FeSe, P substituting for Se in a sheet, 5.56% P by DFT-LDA (remark: doubtful) -> E_vac − EF 4.60 eV
(110)-oriented rocksalt lanthanum monotelluride surface, 11.3 Å film by rVV10 (remark: doubtful) -> near-Fermi-level density of states (DOS, window half-width ≈ 0.2 eV) 0.957 states/eV per atom
(11-20)-oriented WC-type niobium nitride surface, 4.4 Å film by GGA-PBEsol -> surface energy γ 3.25 J/m²
Pb2SSe [R-3m], P substituting for S, 14.3% P by GGA-PBEsol -> cell parameter a 4.238 Å, c-axis length 20.65 Å, ⟨dNN⟩ (dopant site, 6-fold coordination) 2.889 Å, atomic volume change ΔΩ/Ω0 -0.717 %
trigonal TiSTe [P3m1, no. 156], freestanding sheet, 3 layers by rVV10 -> mean nearest-neighbour distance 2.559 Å, distance between the outermost atomic planes 15.79 Å, avg. interlayer spacing 6.332 Å
(11-20)-oriented trigonal Sc3C2F surface [P-3m1, no. 164], 6.6 Å film by rSCAN (remark: doubtful: it includes the strain energy of another functional's geometry) -> surface energy γ 2.12 J/m²
(111)-oriented L12 TaCo3 surface [Pm-3m, no. 221], 4.1 Å film by DFT-LDA -> E_vac − EF 5.06 eV
CuInGeSe4 [I-4], neutral Cu-on-In antisite, 35-atom cell, from the pure elements by r²SCAN -> defect formation enthalpy ΔHf 1.96 eV
tetragonal SiZrO4 [I-4m2, no. 119], point defect Ti_Zr, under -3.6% of biaxial strain in the (001) plane (on the ordered crystal's own axes), 1 in 5 by vdW-DF-C09 (remark: doubtful: it includes the strain energy of another functional's geometry) -> substitution energy E_sub 0.07 eV
monoclinic Te2Se [C2, no. 5] by GGA-PBEsol -> cell parameter a 7.230 Å, b 4.236 Å, c-axis length 5.680 Å
(110)-oriented tetragonal Co2FeAl surface [P4/mmm, no. 123], 4.0 Å film by GGA-PBE -> E_vac − EF 4.73 eV
(001)-oriented rocksalt indium nitride surface, 18.6 Å film by DFT-LDA -> E_vac − EF 4.62 eV
(11-20)-oriented ε-Hf3N2 surface, 11.2 Å film by GGA-PBEsol -> surface energy γ 2.67 J/m²
Al4AsP3 [P-43m] by r²SCAN -> volumetric mass density 2.707 g/cm³, mean nearest-neighbour distance 2.389 Å, cell parameter a 5.530 Å, average distance from P to its 4 nearest neighbors 2.382 Å, average distance from As to its 4 nearest neighbors 2.433 Å
monoclinic GaAl5Sb4As2 [Pm, no. 6] by r²SCAN -> average distance from As to its 4 nearest neighbors 2.491 Å, average distance from Sb to its 4 nearest neighbors 2.659 Å
cubic W (tungsten) [Im-3m, no. 229], point defect Hf_W, 1 in 32 by GGA-PBE -> near-Fermi-level density of states (DOS, window half-width ≈ 0.4 eV) 0.430 states/eV per atom
monoclinic Hf2S2SeTe [Pm, no. 6], neutral point defect V_S (site 1 of 2), 24-atom cell, from the pure elements by rev-vdW-DF2 -> defect formation enthalpy ΔHf 4.08 eV
MgCu2-type ZrV2 by GGA-PBEsol -> cell parameter a 7.258 Å; vs lab value: a = 7.416 Å (MgCu2 type)
zincblende tin carbide [F-43m, no. 216], point defect B_Sn, 25% B by TPSS (remark: doubtful) -> total magnetic moment per cell 0.120 μB, largest single-site spin moment (m_max) 0.017 μB
(010)-oriented monoclinic Zn4SSeTe2 surface [Cm, no. 8], 10.4 Å film by Stillinger-Weber (force field) -> surface energy γ 0.83 J/m²
CoAl (cobalt aluminide), slab cut parallel to the (001) plane, about 12 Å thick (on the ordered crystal's own axes) by GGA-PBEsol -> near-Fermi-level density of states (DOS, window half-width ≈ 0.2 eV) 0.858 states/eV per atom, spin polarization ratio near the Fermi energy -23.49 %, largest single-site spin moment (m_max) 0.528 μB
CuAu-ordered Ga2PAs [P-4m2, no. 115], neutral point defect Cu_i, 32-atom cell, from the pure elements by DFT-LDA -> defect formation enthalpy ΔHf 2.13 eV
InGaTe5 [I-4] by GGA-PBEsol (remark: doubtful) -> total (electronic + ionic) dielectric constant 25.8
(100)-oriented tetragonal Al3NAs2 surface [I-4m2, no. 119], 5.6 Å film by GGA-PBE -> E_vac − EF 4.54 eV
GaN [Cmc21], Zn substituting for Ga, under -1.2% of biaxial strain in the (11-20) plane, 1 in 16 by DFT-LDA (remark: doubtful: it includes the strain energy of another functional's geometry) -> substitution energy E_sub 2.39 eV
orthorhombic MoReSn2S8 [Pmm2, no. 25], point defect Zr_Sn (site 2 of 2), 1 in 4 by DFT-LDA (remark: doubtful: it includes the strain energy of another functional's geometry) -> substitution energy E_sub -4.30 eV
ilmenite-type magnesium titanate by r²SCAN -> volumetric mass density 3.903 g/cm³, mean nearest-neighbour distance 1.906 Å, cell parameter a 5.055 Å, c-axis length 13.86 Å, average distance from Mg to its 6 nearest neighbors 2.096 Å; vs lab value: density 3.85 g/cm³ (hexagonal, 298 K), a = 5.054, c = 13.898 Å (geikielite, ilmenite type, 299 K, X-ray diffraction)
W4Se5Te3 [P3m1], Ga substituting for W (site 2 of 4), 1 in 12 by PET-OMat-S+D3(BJ) (machine-learned potential) -> substitution energy E_sub 2.50 eV
CsCl-type CsH [Pm-3m], (110) surface, 16.3 Å film by GGA-PBE -> EA 0.77 eV
Ba2SrZrTi2O9 [P-3m1] by MACE-MPA-0+D3(BJ) (machine-learned potential) -> bulk elastic modulus 167 GPa
(010)-oriented orthorhombic HfZr2N3 surface [Immm, no. 71], 6.8 Å film by GGA-PBEsol -> E_vac − EF 2.26 eV
Cu2Al5 [P-1], (010) surface, 11.3 Å film by DFT-LDA -> near-Fermi-level density of states (DOS, window half-width ≈ 0.2 eV) 0.358 states/eV per atom